| crystal | symmetry | system | method | remark | energy of formation [eV] |
|---|---|---|---|---|---|
| hafnium mononitride (HfN) | P6$_3$/mmc | neutral vacancy on the nitrogen sublattice, 36-atom cell, N-rich | DFT-r2SCAN | - | 3.9 |
| Ti4WC4N | R-3m | neutral C vacancy (next to 3 Ti and 3 W), 40-atom cell, from the pure elements | DFT-PBEsol | - | -0.1 |
| Zn$_4$Mg$_2$S$_3$Se$_3$ | Pm | neutral vacancy on the selenium sublattice (site 2 of 3), 24-atom cell, from the pure elements | DFT-PBEsol | - | 3.7 |
| Zr$_5$Sb$_3$S | P$\bar{3}$1m | neutral vacancy on the antimony sublattice, 54-atom cell, from the pure elements | OFR2 | doubtful: it includes the strain energy of another functional's geometry | 3.3 |
| ordered Cd$_{0.125}$Hg$_{0.875}$S$_{0.5}$Se$_{0.5}$ | Pm | neutral vacancy on the mercury sublattice (site 3 of 7), 32-atom cell, from the pure elements | GAM | doubtful: it includes the strain energy of another functional's geometry | 1.5 |
| Hg$_4$Mg$_2$Se$_3$Te$_3$ | P1 | neutral vacancy on the mercury sublattice (site 3 of 4), 36-atom cell, from the pure elements | PET-OMAD-S+D3(BJ) (machine-learned potential) | - | 1.2 |
| intermetallic La$_2$Rh$_3$Al | R$\bar{3}$m | neutral antisite lanthanum on the aluminum sublattice, 24-atom cell, from the pure elements | MS-B86bl | doubtful: it includes the strain energy of another functional's geometry | 2.5 |
| Y$_2$GaSi$_2$ (yttrium gallium silicide) | P4/mbm | neutral antisite yttrium on the gallium sublattice, 30-atom cell, from the pure elements | DFT-PBEsol | doubtful | 0.4 |